Computed values

the reaction NH* → H* + N* on W(110); optB88-vdW//rev-vdW-DF2 (remark: the same calculation in rev-vdW-DF2 missed its lab check); transition-state energy relative to the adsorbed reactant 1.29 eV
the reaction CH2CHCHC* → CHCHCHC* + H* on Ni(111); optB88-vdW//rev-vdW-DF2 (remark: the same calculation in rev-vdW-DF2 missed its lab check); transition-state energy relative to the adsorbed reactant 0.74 eV